Simulation summary

With BEEF-vdW, we obtain for AgCu2PS4 (Pmn2_1, No. 31) (uniaxially strained by +1.6% along [010]) a strain energy of 0.916 meV atom⁻¹ and a uniaxial stress σ (positive in tension) of 0.995 GPa.
With DFT (PBEsol), we obtain for InGaBP3 (P3m1, No. 156) ((0001) plane strained biaxially by -0.5%) a strain energy of 0.604 meV atom⁻¹ and a mean in-plane normal stress in the tension-positive convention of -0.876 GPa.
Calculations on K2NiF4-type strontium orthotitanate (strained +2.25% in shear between [001] and [110]) with rigid-ion Morse (force field) yield a strain energy of 1.063 meV atom⁻¹ and a shear stress σ_s of 1.100 GPa.
Calculations on Ga2SeTe2 (Imm2) (+3% biaxial strain in the (001) plane, other dimensions held) with DFT (LDA) yield a strain energy of 12.10 meV atom⁻¹ and a mean in-plane normal stress in the tension-positive convention of 2.317 GPa.